DFT results

Calculations on ordered Ba0.25Sr0.75SiN2 (Cm) ((001) plane strained biaxially by +1.5%) with PBEsol yield a longest Sr bond length in the first coordination shell of 2.918 Å and an out-of-plane strain ε⊥ for the (001) orientation of -0.785 %. With PBEsol, we obtain for SrPb (Cmcm) (uniaxial strain ∥ [100]: +2%) a longest Sr bond length in the first coordination shell of 3.972 Å and an average lateral strain of -0.462 %. Calculations on Sr2TiPbO6 (Amm2) (under an applied pressure of 9 GPa) with PBE yield a longest Sr bond length in the first coordination shell of 2.898 Å and a ΔV/V of -7.766 %. With PBEsol, we obtain for ordered SrCuSi0.5Ge0.5 (Pmm2) ((001) plane strained biaxially by +2%) a longest Sr bond length in the first coordination shell of 3.384 Å and an out-of-plane strain ε⊥ for the (001) orientation of -1.821 %. With r2SCAN, we obtain for Sr2HfTiO6 (Amm2) (+1.2% uniaxial strain along [100]) a longest Sr bond length in the first coordination shell of 3.008 Å and an average lateral strain of -0.314 %. Calculations on CrB-type SrSi with PBE yield a longest Sr bond length in the first coordination shell of 4.047 Å. With PBEsol, we obtain for Sr2Cu3O5 (Immm) (-1% biaxial strain in the (100) plane) a longest Sr bond length in the first coordination shell of 2.702 Å and an out-of-plane strain ε⊥ for the (100) orientation of 0.939 %. With PBEsol, we obtain for ordered Ba0.5Sr0.5Zr0.5Hf0.5O3 (Pmmm) (under an applied pressure of 2.5 GPa) a longest Sr bond length in the first coordination shell of 2.918 Å and a ΔV/V of -1.421 %. With PBEsol, we obtain for SrHfMo2P6 (Pma2) ((001) plane strained biaxially by +0.5%) a longest Sr bond length in the first coordination shell of 3.302 Å and an out-of-plane strain ε⊥ for the (001) orientation of -0.276 %. With PBE, we obtain for SrAl2HfO6 (Imm2) a longest Sr bond length in the first coordination shell of 2.518 Å. Calculations on SrAl2TiO6 (Imm2) ((010) plane strained biaxially by -2%) with PBE yield a longest Sr bond length in the first coordination shell of 2.460 Å and an out-of-plane strain ε⊥ for the (010) orientation of 2.327 %. With PBEsol, we obtain for SrPbCuO3 (Imm2) a longest Sr bond length in the first coordination shell of 2.637 Å.